According to DFT-r2SCAN, La3Ir3Si (C2/m) has a mean interband ε2 from 800 to 2500 nm of 36.

At the DFT-r2SCAN level, Zr9Pd11 (I4/m) shows a mean interband ε2 from 800 to 2500 nm of 44.